Calculated properties

Q: What does DFT (r2SCAN) give for Sr2Cu3Ga5 [#115]?
A: The ε2 at 3 eV excluding the intraband (Drude) term is 12 and the ε2 at 5 eV excluding the intraband (Drude) term is 6.0.

Task: estimate the DFT (r2SCAN) result for Eu3Ta2N6 [I4/mmm].
Answer: ε2 at 0.5 eV excluding the intraband (Drude) term 14, ε2 at 0.75 eV excluding the intraband (Drude) term 3.0, ε2 at 1 eV excluding the intraband (Drude) term 3.3, ε2 at 1.25 eV excluding the intraband (Drude) term 2.5, ε2 at 1.5 eV excluding the intraband (Drude) term 3.7 and ε2 at 2 eV excluding the intraband (Drude) term 3.6

Q: What does DFT (r2SCAN) give for Sr2InGa2 [P4/mbm]?
A: The ε2 at 3 eV excluding the intraband (Drude) term is 6.9 and the ε2 at 5 eV excluding the intraband (Drude) term is 4.7.

Q: What does DFT (r2SCAN) give for Y3HfAs4 [Cmmm]?
A: The ε2 at 0.5 eV excluding the intraband (Drude) term is 2.2, the ε2 at 0.75 eV excluding the intraband (Drude) term is 1.2, the ε2 at 1 eV excluding the intraband (Drude) term is 2.3, the ε2 at 1.25 eV excluding the intraband (Drude) term is 5.1, the ε2 at 1.5 eV excluding the intraband (Drude) term is 6.2 and the ε2 at 2 eV excluding the intraband (Drude) term is 8.2.

Q: What does DFT (r2SCAN) give for Mo2Rh5Pt5 [C2/m]?
A: The ε2 at 0.5 eV excluding the intraband (Drude) term is 172, the ε2 at 0.75 eV excluding the intraband (Drude) term is 111, the ε2 at 1 eV excluding the intraband (Drude) term is 91, the ε2 at 1.25 eV excluding the intraband (Drude) term is 81, the ε2 at 1.5 eV excluding the intraband (Drude) term is 71 and the ε2 at 2 eV excluding the intraband (Drude) term is 49.

Q: What does DFT (r2SCAN) give for Mg6RuGa2 [#189]?
A: The ε2 at 0.5 eV excluding the intraband (Drude) term is 83, the ε2 at 0.75 eV excluding the intraband (Drude) term is 74, the ε2 at 1 eV excluding the intraband (Drude) term is 64, the ε2 at 1.25 eV excluding the intraband (Drude) term is 34, the ε2 at 1.5 eV excluding the intraband (Drude) term is 33 and the ε2 at 2 eV excluding the intraband (Drude) term is 24.

Task: estimate the DFT (r2SCAN) result for ErTiGe [#129].
Answer: ε2 at 3 eV excluding the intraband (Drude) term 12 and ε2 at 5 eV excluding the intraband (Drude) term 7.9

Task: estimate the DFT (r2SCAN) result for La6InSb [#123].
Answer: ε2 at 0.5 eV excluding the intraband (Drude) term 65, ε2 at 0.75 eV excluding the intraband (Drude) term 54, ε2 at 1 eV excluding the intraband (Drude) term 50, ε2 at 1.25 eV excluding the intraband (Drude) term 45, ε2 at 1.5 eV excluding the intraband (Drude) term 30 and ε2 at 2 eV excluding the intraband (Drude) term 17

Task: estimate the DFT (r2SCAN) result for PuMo2Si2C [#123].
Answer: ε2 at 3 eV excluding the intraband (Drude) term 15 and ε2 at 5 eV excluding the intraband (Drude) term 8.8

Task: estimate the r2SCAN+rVV10 result for La5Sb4S [#71].
Answer: ε2 at 3 eV excluding the intraband (Drude) term 9.9 and ε2 at 5 eV excluding the intraband (Drude) term 8.3

Q: What does DFT (r2SCAN) give for TiGeSi [#43]?
A: The ε2 at 3 eV excluding the intraband (Drude) term is 21 and the ε2 at 5 eV excluding the intraband (Drude) term is 18.

Task: estimate the DFT (r2SCAN) result for Ba2AgGe3 [#69].
Answer: ε2 at 0.5 eV excluding the intraband (Drude) term 9.4, ε2 at 0.75 eV excluding the intraband (Drude) term 23, ε2 at 1 eV excluding the intraband (Drude) term 22, ε2 at 1.25 eV excluding the intraband (Drude) term 14, ε2 at 1.5 eV excluding the intraband (Drude) term 13 and ε2 at 2 eV excluding the intraband (Drude) term 15

Q: What does DFT (r2SCAN) give for Ti3RhC2 [#194]?
A: The ε2 at 3 eV excluding the intraband (Drude) term is 18 and the ε2 at 5 eV excluding the intraband (Drude) term is 11.

Task: estimate the r2SCAN+rVV10 result for La3BiTe2 [P-3m1].
Answer: ε2 at 0.5 eV excluding the intraband (Drude) term 14, ε2 at 0.75 eV excluding the intraband (Drude) term 3.6, ε2 at 1 eV excluding the intraband (Drude) term 1.8, ε2 at 1.25 eV excluding the intraband (Drude) term 1.8, ε2 at 1.5 eV excluding the intraband (Drude) term 2.5 and ε2 at 2 eV excluding the intraband (Drude) term 6.2

Task: estimate the DFT (r2SCAN) result for TiPt5Si [#123].
Answer: ε2 at 0.5 eV excluding the intraband (Drude) term 10, ε2 at 0.75 eV excluding the intraband (Drude) term 15, ε2 at 1 eV excluding the intraband (Drude) term 21, ε2 at 1.25 eV excluding the intraband (Drude) term 29, ε2 at 1.5 eV excluding the intraband (Drude) term 39 and ε2 at 2 eV excluding the intraband (Drude) term 33

Q: What does DFT (r2SCAN) give for Y5IrAu4 [P4/mmm]?
A: The ε2 at 0.5 eV excluding the intraband (Drude) term is 85, the ε2 at 0.75 eV excluding the intraband (Drude) term is 35, the ε2 at 1 eV excluding the intraband (Drude) term is 19, the ε2 at 1.25 eV excluding the intraband (Drude) term is 11, the ε2 at 1.5 eV excluding the intraband (Drude) term is 6.5 and the ε2 at 2 eV excluding the intraband (Drude) term is 6.2.

Task: estimate the DFT (r2SCAN) result for LaAgAuIn [F-43m].
Answer: ε2 at 0.5 eV excluding the intraband (Drude) term 55, ε2 at 0.75 eV excluding the intraband (Drude) term 75, ε2 at 1 eV excluding the intraband (Drude) term 52, ε2 at 1.25 eV excluding the intraband (Drude) term 38, ε2 at 1.5 eV excluding the intraband (Drude) term 26 and ε2 at 2 eV excluding the intraband (Drude) term 9.9

Q: What does DFT (r2SCAN) give for Mg2Pd2In [#71]?
A: The ε2 at 0.5 eV excluding the intraband (Drude) term is 66, the ε2 at 0.75 eV excluding the intraband (Drude) term is 39, the ε2 at 1 eV excluding the intraband (Drude) term is 15, the ε2 at 1.25 eV excluding the intraband (Drude) term is 10, the ε2 at 1.5 eV excluding the intraband (Drude) term is 8.6 and the ε2 at 2 eV excluding the intraband (Drude) term is 6.2.

Task: estimate the DFT (r2SCAN) result for CaCuAl [Pbcm].
Answer: ε2 at 0.5 eV excluding the intraband (Drude) term 113, ε2 at 0.75 eV excluding the intraband (Drude) term 62, ε2 at 1 eV excluding the intraband (Drude) term 37, ε2 at 1.25 eV excluding the intraband (Drude) term 24, ε2 at 1.5 eV excluding the intraband (Drude) term 23 and ε2 at 2 eV excluding the intraband (Drude) term 14

Task: estimate the r2SCAN+rVV10 result for Y4Cu3Bi8 [P-4m2].
Answer: ε2 at 3 eV excluding the intraband (Drude) term 16 and ε2 at 5 eV excluding the intraband (Drude) term 7.1

Task: estimate the DFT (r2SCAN) result for BaSrCa2In2 [#164].
Answer: ε2 at 3 eV excluding the intraband (Drude) term 6.8 and ε2 at 5 eV excluding the intraband (Drude) term 4.4

Task: estimate the DFT (r2SCAN) result for Ca2LaCu9 [#166].
Answer: ε2 at 3 eV excluding the intraband (Drude) term 7.9 and ε2 at 5 eV excluding the intraband (Drude) term 5.6

Task: estimate the r2SCAN+rVV10 result for Zn2GaTe4 [I-42m].
Answer: ε2 at 0.5 eV excluding the intraband (Drude) term 12, ε2 at 0.75 eV excluding the intraband (Drude) term 10, ε2 at 1 eV excluding the intraband (Drude) term 5.0, ε2 at 1.25 eV excluding the intraband (Drude) term 3.0, ε2 at 1.5 eV excluding the intraband (Drude) term 1.6 and ε2 at 2 eV excluding the intraband (Drude) term 0.83

Task: estimate the DFT (r2SCAN) result for Hf3Cu8 [Pnma].
Answer: ε2 at 0.5 eV excluding the intraband (Drude) term 115, ε2 at 0.75 eV excluding the intraband (Drude) term 73, ε2 at 1 eV excluding the intraband (Drude) term 51, ε2 at 1.25 eV excluding the intraband (Drude) term 36, ε2 at 1.5 eV excluding the intraband (Drude) term 29 and ε2 at 2 eV excluding the intraband (Drude) term 19

Task: estimate the DFT (r2SCAN) result for ZrNi2Zn [P63/mmc].
Answer: ε2 at 3 eV excluding the intraband (Drude) term 13 and ε2 at 5 eV excluding the intraband (Drude) term 8.8

Q: What does DFT (r2SCAN) give for Mg3NbPt12 [#123]?
A: The ε2 at 3 eV excluding the intraband (Drude) term is 16 and the ε2 at 5 eV excluding the intraband (Drude) term is 5.8.

Task: estimate the DFT (r2SCAN) result for Ca2MgCu2 [#71].
Answer: ε2 at 0.5 eV excluding the intraband (Drude) term 72, ε2 at 0.75 eV excluding the intraband (Drude) term 42, ε2 at 1 eV excluding the intraband (Drude) term 29, ε2 at 1.25 eV excluding the intraband (Drude) term 17, ε2 at 1.5 eV excluding the intraband (Drude) term 12 and ε2 at 2 eV excluding the intraband (Drude) term 7.4

Q: What does DFT (r2SCAN) give for MgHfZr2N [#123]?
A: The ε2 at 3 eV excluding the intraband (Drude) term is 14 and the ε2 at 5 eV excluding the intraband (Drude) term is 6.1.

Q: What does DFT (r2SCAN) give for Pd3Pt2Sn2 [C2/m]?
A: The ε2 at 0.5 eV excluding the intraband (Drude) term is 64, the ε2 at 0.75 eV excluding the intraband (Drude) term is 30, the ε2 at 1 eV excluding the intraband (Drude) term is 24, the ε2 at 1.25 eV excluding the intraband (Drude) term is 22, the ε2 at 1.5 eV excluding the intraband (Drude) term is 19 and the ε2 at 2 eV excluding the intraband (Drude) term is 14.

Task: estimate the r2SCAN+rVV10 result for Ba2La4As3O2 [I4/mmm].
Answer: ε2 at 3 eV excluding the intraband (Drude) term 9.5 and ε2 at 5 eV excluding the intraband (Drude) term 8.1

Task: estimate the DFT (r2SCAN) result for PtCuAl4 [P4/mmm].
Answer: ε2 at 3 eV excluding the intraband (Drude) term 11 and ε2 at 5 eV excluding the intraband (Drude) term 5.9

Q: What does DFT (r2SCAN) give for Ni2HfSn [#194]?
A: The ε2 at 3 eV excluding the intraband (Drude) term is 16 and the ε2 at 5 eV excluding the intraband (Drude) term is 12.